DFT results

gaseous bis(acetylacetonato)nickel (Ni(acac)2), C atom (bonded to H and 2 C; one of 2 alike), isolated molecule by r²SCAN ΔSCF on r²SCAN+rVV10 geometries (remark: its lab check passed, but lacked some of these elements) → core-level C 1s binding energy (from the vacuum level, calibrated to one measured line) 289.42 eV, core-level C 1s binding-energy shift (relative to C bonded to 4 H in gaseous CH4) -1.42 eV, initial-state part of the C 1s shift (relative to C bonded to 4 H in gaseous CH4) 0.19 eV, final-state (screening) part of the C 1s shift (relative to C bonded to 4 H in gaseous CH4) -1.61 eV
an isolated pair of neutral Co and Pd atoms, lowest electronic state found, relative to the separate atoms by scalar-relativistic MP2 (remark: not checked against measurements) → interaction energy (1.3 Å apart) 26.61 eV, interaction energy (1.4 Å apart) 16.62 eV, interaction energy (1.8 Å apart) 1.386 eV, interaction energy (2 Å apart) -0.517 eV
the gas-phase dissociation GeH2(PMe3) → GeH(PMe3) + H by CCSD(T)//ωB97X-D3(BJ) (remark: not checked against measurements) → bond dissociation energy at 0 K 2.97 eV
Ga DB backed by three N atoms near the Al$_{0.25}$Ga$_{0.75}$N(0001)/Al$_2$O$_3$ interface, 0.8 Å into the Al0.25Ga0.75N from interface 1, the Ga face, (0001), of Al0.25Ga0.75N against Al2O3 by r²SCAN (remark: one site in one model; shallow levels aren't counted) → stable charge with the Fermi level at the VBM of Al0.25Ga0.75N 1 e, stable charge with the Fermi level at the CBM of Al0.25Ga0.75N -1 e
wurtzite-type AlN with zinc substituted on 6.25% and molybdenum on 2.08% of the cation sites, stress-free, one quasi-random Al44Zn3MoN48 cell, single domain by GGA-PBEsol (remark: the same calculation in r2SCAN+rVV10 missed its lab check) → piezoelectric constant d33 6.9 pm/V, piezoelectric constant d31 -2.8 pm/V, piezoelectric constant d15 -3.1 pm/V, piezoelectric constant d33,f of a clamped film (along c) 5.07 pm/V
H$_2$O/Ge(111):Cl, with each top-layer Ge bonded to a single Cl, coverage 0.80 per nm², intact by r²SCAN+rVV10 (remark: not checked against measurements) → adsorption energy (negative if bound) -0.15 eV
In-Ga-Zn oxide (amorphous, 3:1:2 metal atomic ratio), O atom (bonded to 2 In, 1 Ga and 1 Zn; 3.14 Å from the defect) at an O vacancy holding one H (charge +1; as H on metal; the missing O was bonded to 2 In and 1 Ga; nearest metals In at 2.0 Å, In at 2.4 Å, Ga at 2.4 Å, Ga at 3.2 Å and Zn at 3.5 Å) by LAK on r²SCAN geometries (remark: such values missed their lab check; a learned potential made the glass; the sign means little, as η is near 1) → quadrupole coupling C_Q of ¹⁷O -1.79 MHz
8-formula-unit anatase TiO$_2$ cell containing 1 substitutional La_Ti and 1 interstitial Li_i, lowest arrangement found, stress-free, space group P1, the ideal anatase cell's axes a ≤ b by GGA-PBEsol (remark: the same calculation in r2SCAN+rVV10 missed its lab check; the cell is polar, so this may be a frozen ferroelectric's response) → soft-mode frequency along a 242 cm-1, soft-mode frequency along b 64 cm-1, soft-mode frequency along c 342 cm-1, soft-mode share of the ionic permittivity along a 0.26, soft-mode share of the ionic permittivity along b 0.10, soft-mode share of the ionic permittivity along c 0.16
silicon (100) surface in the 2×1 reconstruction with one fluorine atom at each end of every dimer, etch step (*Si)2(*SiF)SiF + HCl(g) → (*Si)2SiClF + *SiHF (HCl breaking the Si-Si dimer bond), 1.18 nm² cell by transition-state theory on HSE06-D3(BJ)//r²SCAN+rVV10 (remark: r2SCAN+rVV10 missed its lab check on barriers) → log10 of the rate of crossing the barrier in s⁻¹ (from the gas at 1 Torr, per free site, 25 °C) -19.2, log10 of the rate of crossing the barrier in s⁻¹ (from the gas at 1 Torr, per free site, 250 °C) -9.8, log10 of the rate of crossing the barrier in s⁻¹ (from the gas at 1 Torr, per free site, 600 °C) -4.7, log10 of the rate constant of crossing the barrier in s⁻¹ (from the adsorbed state, 25 °C) -12.7, log10 of the rate constant of crossing the barrier in s⁻¹ (from the adsorbed state, 250 °C) -2.3
gas-phase ion-pair formation e⁻ + GaCpMe → GaCp⁺ + CH3⁻ + e⁻ by PBE0-D3(BJ)//ωB97X-D3(BJ) (remark: not checked against measurements) → thermochemical threshold energy at 0 K 8.51 eV
non-crystalline InGaZnO$_4$, Zn atom (neighbours O at 1.89, 1.94, 1.95 and 1.99 Å; nearest metal Zn at 2.90 Å; 2.52 Å from the defect) at interstitial H (charge +1; as a hydroxyl; nearest metals In at 2.4 Å, Zn at 2.5 Å, Zn at 2.6 Å, In at 2.6 Å and Ga at 2.7 Å) by r²SCAN ΔSCF (remark: not checked against measurements; a learned potential made the glass; without the cell's charged background, about 0.2 eV higher per unit of positive charge) → core-level Zn 2p binding-energy shift (relative to its element's mean in the defect-free film) 0.28 eV
gas-phase ion-pair formation e⁻ + Ru(acac)(CO) → Ru(acac)⁻ + CO⁺ + e⁻, acac: acetylacetonato by r²SCAN-D4//ωB97X-D3(BJ) (remark: not checked against measurements) → thermochemical threshold energy at 0 K 15.93 eV
reaction Ru(EtCp)(dmpd)* + O* → Ru(dmpd)* + cyclo[C(CH2CH3)(O)CHCHCHCH]* on Ru(10-15), dmpd: 2,4-dimethylpentadienyl by harmonic transition-state theory on RPBE//rev-vdW-DF2 (remark: the saddle is only one stage's, and another may be higher; a lower path, on which other bonds change too, may exist; the barrier may be far too high, as the path may not begin at the reactant's lowest pose; DFT didn't follow the whole path) → log10 of the forward rate constant in s⁻¹ (200 °C, per site at unit coverages) -20.4, log10 of the forward rate constant in s⁻¹ (300 °C, per site at unit coverages) -14.6, log10 of the forward rate constant in s⁻¹ (400 °C, per site at unit coverages) -10.6, log10 of the backward rate constant in s⁻¹ (300 °C, per site at unit coverages) -11.9
GaN, layered hexagonal, buckling suppressed by constraint, Sc dopant on 16.7% of cation sites, clamped to the wurtzite phase's (0001) plane at +1% biaxial strain, one quasi-random Ga40Sc8N48 cell by r²SCAN (remark: not checked against measurements) → lattice constant a 3.274 Å, lattice constant c 4.900 Å
MoF$_6$ adsorbed on the hydroxylated anatase TiO$_2$ (001) surface (4.7 terminal OH nm⁻²), coverage 0.78 per nm², reacted: split into MoOF5 (with O from the surface, on Ti) and F (on Ti), 1 Mo-F bond opened by RPBE-D3//r²SCAN+rVV10 (remark: not checked against measurements; the real surface's reconstruction is left out; other products may be lower) → reactive adsorption energy from the gas (negative if exothermic) -1.67 eV
first transition state in the aqueous cleavage of the Si-Si bond of Si(SiH3)(OH)2-SiH3 (a cluster model of silicon) by HF with acetic acid, 3 further explicit waters, etchant at 1 mol/L, its parts already together, associative path; at this point: Si-F forms by ωB97M-V/SMD//B3LYP-D4 → Si-Si Wiberg bond order (bond to the leaving group) 0.93, intrinsic atomic orbital charge on the central Si 1.07 e, intrinsic atomic orbital charge on the leaving Si 0.34 e, Si-F Wiberg bond order (forming bond) 0.18
gas-phase reaction MoCl5(OMe) → MoCl5 + OMe by PBE0-D3(BJ) → Mo-O distance to the leaving ligand in the reactant 1.805 Å, total Wiberg-Mayer bond order to the leaving ligand 1.15, relaxed force constant of the bond that breaks 420 N/m, Bader charge on the leaving ligand in the reactant -0.26 e, electronic dissociation energy to unrelaxed fragments 303 kJ/mol
gaseous GeCl2(OH2), name: aquadichlorogermanium by ωB97M-V//ωB97X-D3(BJ) → change in the cation's energy on relaxing from the neutral's geometry -0.76 eV
MoO$_2$Br$_2$ + N$_2$H$_4$ → MoO$_2$(NH$_2$NH)Br + HBr protolysis transition state in the gas phase, singlet path, step 2 of 2 by ωB97X-D3(BJ) → H-Br distance (bond that the reaction forms) 1.65 Å, H-Br Mayer bond order (bond that the reaction forms) 0.66
vapor-phase ligand metathesis of WCl$_6$ with Al(CH$_3$)$_3$ giving W(CH$_3$)Cl$_5$ and Al(CH$_3$)$_2$Cl by PW6B95-D3(BJ)//ωB97X-D3(BJ) (remark: not checked against measurements) → activation enthalpy at 298 K (from separated reactants, singlet path) 44.9 kJ/mol
borosilicate glass (Si$_{30}$B$_8$O$_{72}$ model, Si:B = 15:4), reaction B-O + NH3 → B-NH2 + H-O of one molecule with one B-O bond, mean over 3 typical bonds by r²SCAN+rVV10 (remark: this method missed its lab check on reaction energies; the glass is a bond-switching model) → reaction energy (from the free gas and the empty glass, negative if favourable) 0.19 eV
adlayer of atomic N on Mo/N-terminated β-Mo2N(001), 1.08 nm² cell by r²SCAN+rVV10//rev-vdW-DF2 (remark: not checked against measurements) → mean formation energy per adsorbate (16.7 per nm², against N2(g)) -0.39 eV
[Zn(C$_6$H$_4$N$_3$)(H$_2$O)$_5$]+ in water, octahedral, singlet, ligand bound by 1 ring N; ligand, in any protonation state: benzotriazole by ωB97M-V/SMD//B3LYP-D4 with 12 explicit outer waters → total intrinsic atomic orbital charge on the outer waters 0.27 e
AlH$_2$(Me-amd)* decomposition to AlH$_2$* and Me-amd* on Ir(111), Me-amd: N,N'-dimethylacetamidinate by RPBE//rev-vdW-DF2 (remark: this method puts whole depositions too far uphill; a bond is so stretched that an adsorbate may be little more than its pieces) → reaction energy (each species adsorbed separately) 1.16 eV
polar Pca2₁ ZrO$_2$ with cation-site fractions of 3.12% Sr and 6.25% Ta, stress-free, one quasi-random Zr29Ta2SrO64 cell by LDA (remark: not checked against measurements) → mean optical permittivity 5.51
beta-Si3N4 (P63/m), vacancy of Si, in its lowest form at each charge by r²SCAN (remark: not checked against measurements) → relaxation volume (charge 0) -1.3 Å³
c-BAs, B vacancy ($\mathrm{V_{B}}$), net spin 3 μB at charge 0 and 2 μB at charge -1 by HISS (remark: the spin is unsure) → mass-weighted displacement ΔQ between the charge states (0/-1) 1.46 amu^½ Å, largest displacement of an atom between the charge states (0/-1) 0.10 Å
Si adatom on the C49 TiSi$_2$(130) slab ending in a mixed Si–Ti layer, ideal cut, lowest-energy termination by GGA-PBEsol (remark: the same calculation in r2SCAN missed its lab check on pure metals' adatoms; a lower path may exist; this ideal face wouldn't be stable in equilibrium) → migration barrier (across [001]) 0.85 eV
MoSi2 (I4/mmm), free-standing 0.68 nm thick (110) film, 3 atomic layers, with 5.6 O atoms/nm² adsorbed in an ordered layer on the top face by RPBE on rescaled r²SCAN geometries (remark: not checked against measurements) → adsorption energy per O atom (against ½ O2, negative if bound, without zero-point energy) -2.82 eV
alpha-quartz SiO$_2$, complex formed by substitutional P on the Si site and substitutional B on the Si site ($\mathrm{P_{Si}}$–$\mathrm{B_{Si}}$), charge -1, spin 1/2, about C1 symmetry by PBEsol on HSE06 geometries (remark: this charge is never the stable one) → net spin on all the B atoms 0.00 electrons, net spin on all the O atoms 0.50 electrons, net spin on all the P atoms 0.48 electrons, net spin on all the Si atoms 0.02 electrons
gaseous [Hf(NCO)4]2 by PBE0-D3(BJ) → shortest Hf-N distance (centre to ligand) 2.003 Å, longest Hf-N distance (centre to ligand) 2.289 Å, intrinsic atomic orbital charge on the central Hf 1.55 e, Bader charge on the central Hf 2.66 e, distance between the two central atoms 3.641 Å
an extra Ru atom in organosilicate glass (SiCOH) with CH2 as a quarter of its bridges, charge +2, Fermi level at mid-gap, mean over cells' lowest sites by PBEsol on r²SCAN geometries (remark: not checked against measurements; the glass is a bond-switching model) → solution energy (against bulk Ru) 8.63 eV, solution energy (against a free Ru atom) 0.86 eV